Calculated properties

Within r²SCAN-D4//rev-vdW-DF2, solid Sc(C5H7O3)3 (C5H7O3 has SMILES COC(=O)C=C(C)[O-]) (molecular crystal, space group P-1, Z = 2 in the primitive cell, hypothetical structure based on the Al analogue) (remark: the same calculation in rev-vdW-DF2 missed its lab check on differences between like compounds) is found to have a static sublimation energy (no vibrations) of 128.0 kJ/mol, a sublimation enthalpy at 298 K (estimated as the static energy minus 2RT) of 123.1 kJ/mol and a D4 dispersion part of the static sublimation energy of 79.3 kJ/mol.
Within LC-ωPBE-D3(BJ)/SMD//B3LYP-D4, the oxidative attack of aqueous HO2⁻ on the Si–Ge bond of the SiH(GeH3)2–GeH3 cluster model of SiGe (1 M etchant, +3 explicit H2O, multi-step oxidation) (remark: this method missed its lab check) is found to have a Gibbs energy of the reactant complex relative to the separated reactants (25 °C) of 21.0 kJ/mol, a Gibbs energy of the first transition state relative to the separated reactants (Si-O forms, 25 °C) of 42.0 kJ/mol, a Gibbs energy of the intermediate relative to the separated reactants (adduct, 25 °C) of 32.6 kJ/mol, a Gibbs energy of the second transition state relative to the separated reactants (Ge-O forms, Si-Ge breaks and O-O breaks, 25 °C) of 93.6 kJ/mol and a Gibbs energy of the product complex relative to the separated reactants (25 °C) of -399.8 kJ/mol.
dissociative electron attachment to gas-phase SbHF2 yielding H⁻ and SbF2 was studied in B2GP-PLYP-D3(BJ)//ωB97X-D3(BJ) (remark: not checked against measurements), where its thermochemical threshold energy at 0 K equals 2.10 eV.
Within ωB97M-V//ωB97X-D3(BJ), the gas-phase dissociation BH2(NCO) → BH(NCO) + H (remark: not checked against measurements) is found to have a bond dissociation energy at 0 K of 4.39 eV.
one adsorbed P atom on an Cu(111) substrate was studied in GGA-PBEsol (remark: the same calculation in r2SCAN+rVV10 missed its lab check on barriers), where its hopping diffusion barrier in the easiest direction equals 0.073 eV.
the gas-phase dissociative ionization e⁻ + SnCl2(SMe2) → SnCl(SMe2) + Cl⁺ + 2 e⁻ was studied in r²SCAN-D4//ωB97X-D3(BJ) (remark: not checked against measurements), where its thermochemical threshold energy at 0 K equals 17.07 eV.
thiophene adsorbed on bare W(110) (coverage 0.88 × 10¹⁴ cm⁻², molecular state) was studied in rev-vdW-DF2 (remark: at best metastable, as a reacted form is lower in r2SCAN+rVV10), where its shortest bond from adsorbate C to surface W equals 2.18 Å.
the asymmetric 52.2° grain boundary (3 -4 0)/(2 -11 10) (Σ75) in fluorite CoSi2 was studied in GGA-PBEsol (remark: not checked against measurements), where its grain boundary energy equals 1.29 J/m².